Computed values

| Crystal | Symmetry | System | Functional | Remark | Result | measured |
|---|---|---|---|---|---|---|
| SnSi3C4 | No. 160 | - | GGA-PBE | - | S-wave velocity of the polycrystalline material 5.710 km s⁻¹; Debye temperature from elastic wave velocities 821.0 K | - |
| (110)-oriented AgCuAl2 surface | No. 99 | 7.9 Å film | SCAN | - | workfunction 4.4 eV | - |
| TaMoS4 | No. 187 | vanadium on the Mo site, 1 in 4 | PBE+D3(BJ) | - | substitution energy E_sub 0.2 eV | - |
| Lu2Sc3N5 | No. 71 | - | PET-OMAD-S+D3(BJ) (machine-learned potential) | - | bulk modulus K 201 GPa | - |
| Pb4TeSe3 | No. 221 | neutral Te vacancy, 32-atom cell, from the pure elements | LDA | doubtful: it includes the strain energy of another functional's geometry | formation energy 1.8 eV | - |
| (11-20)-oriented HgZnSSe surface | No. 156 | 10.1 Å film | GGA-PBEsol | - | ionization potential (IP) 5.5 eV | - |
| Ga4TeSSe2 | No. 156 | Br on the S site, 1 in 4 | PET-OMat-S (machine-learned potential) | doubtful: it includes the strain energy of another functional's geometry | substitution energy E_sub 0.4 eV | - |
| (100)-oriented B27 titanium monosilicide surface | - | 6.5 Å film | GGA-PBE | - | workfunction 2.9 eV | - |
| MoSSe | - | neutral Se on the S site in a sheet, 36-atom cell | GGA-PBE | doubtful | ionization potential (IP) 5.3 eV | - |
| Pb5S4Se | No. 12 | neutral Cu at an interstitial site, 30-atom cell, from the pure elements | WC | doubtful: it includes the strain energy of another functional's geometry | formation energy 1.7 eV | - |
| HfO2 | P42/nmc | (100) surface, 8.9 Å film | rSCAN | - | CBM depth below vacuum 1.7 eV | HfO2 (phase not stated): electron affinity = 2.7 eV |
| Si2CGe | R3m | (11-20) surface, 6.8 Å film | PBE+D3(BJ) | - | average DOS within approximately ±0.2 eV of the Fermi level 0.188 states/eV per atom | - |
| Ge7Si | No. 156 | P on the Si site, 1 in 4 | GGA-PBE | doubtful | net spin magnetization integrated over the cell 0.420 Bohr magnetons; maximum spin magnetic moment on a single atom 0.027 Bohr magnetons | - |
| Hg4ZnS5 | No. 160 | - | Stillinger-Weber (force field) | - | elastic constant C44 23.06 GPa | - |
| VWC | No. 31 | - | PET-OMAD-S (machine-learned potential) | without LO-TO splitting | maximum zone-center phonon frequency (no LO-TO splitting) 720 cm-1 | - |
| HfTaCN | R3m | (11-20) surface, 6.3 Å film | rev-vdW-DF2 | - | average DOS within approximately ±0.2 eV of the Fermi level 0.407 states/eV per atom | - |
| 1T-palladium ditelluride | - | neutral interstitial Pd, 27-atom cell | GGA-PBEsol | - | average DOS within approximately ±0.4 eV of the Fermi level 0.485 states/eV per atom | - |
| lithium chloride | - | slab model of the (110) surface, about 7 Å thick, with Ag for the outermost Li | PW91 | - | ionization potential (IP) 6.1 eV | - |
| Zr2Sn2S7Se | No. 8 | neutral Zr vacancy (next to 5 S and 1 Se), 24-atom cell, from the pure elements | r²SCAN | - | formation energy 6.4 eV | - |
| zinc-blende CdS | F-43m | (110) surface, 12.5 Å film | GGA-PBEsol | - | CBM depth below vacuum 4.5 eV | CdS (P63mc): electron affinity = 4.5 eV |
| Si3H | - | atomically thin sheet, with Br for the outermost H | r²SCAN | - | CBM depth below vacuum 4.5 eV | - |
| silicon | - | - | PET-MAD-S 1.6 (machine-learned potential) | - | longitudinal wave velocity of the polycrystalline aggregate 8.355 km s⁻¹; S-wave velocity of the polycrystalline material 4.923 km s⁻¹; Debye temperature from elastic wave velocities 596.5 K | longitudinal speed of sound = 8.99 km/s (single crystal), transverse speed of sound = 5.5 km/s, Debye temperature = 630 K (approximate, rounded value) |
| purple gold (Al2Au) | - | (111)-oriented surface, 13.9 Å film | GGA-PBEsol | - | workfunction 4.3 eV | - |
| Sc2V | No. 187 | - | GGA-PBEsol | - | average DOS within approximately ±0.2 eV of the Fermi level 1.106 states/eV per atom; average Fermi velocity 2.507 10⁵ m/s; near-EF spin polarization -43.95 %; maximum spin magnetic moment on a single atom 0.918 Bohr magnetons | - |
| (110)-oriented tungsten diarsenide surface | No. 12 | 12.4 Å film | r²SCAN | doubtful: it includes the strain energy of another functional's geometry | surface energy σ 1.1 J m⁻² | - |
| InGaBi2 | - | slab model of the (001) surface, about 15 Å thick | LDA | doubtful | average DOS within approximately ±0.2 eV of the Fermi level 0.364 states/eV per atom | - |
| W2MoGeSi5 | No. 8 | neutral Mo on the W site (next to 3 Ge and 7 Si), 27-atom cell | r²SCAN | - | average displacement of first-nearest-neighbor atoms away from the defect site -0.001 angstrom; maximum host-atom displacement 0.005 angstrom | - |
| AlNbTe4 | No. 10 | atomically thin sheet, 2 layers | PBE+D3(BJ) | - | cleaving energy 0.5 J m⁻² | - |
| K2Y2S3O | No. 6 | - | GGA-PBEsol | - | density ρ 3.279 g cm⁻³; mean nearest-neighbour (NN) spacing 2.624 angstrom; length of lattice vector a 6.683 angstrom; unit cell dimension b 3.843 angstrom; c-axis length 7.609 angstrom; ∠(a, c) of the conventional cell 107.4 degrees | - |
| MnInV2O8 | C2/m | - | GGA-PBE | - | harmonic average of the effective mass of holes over crystal directions 1.631 mₑ; maximum spin magnetic moment on a single atom 3.687 Bohr magnetons | - |
| (001)-oriented K4NaCl5 surface | No. 87 | 12.3 Å film | PBE+D3 | - | CBM depth below vacuum 1.2 eV | - |
| Hf2GeSiO8 | No. 82 | - | SevenNet-l3i5 (machine-learned potential) | - | V/N 10 Å³/atom | - |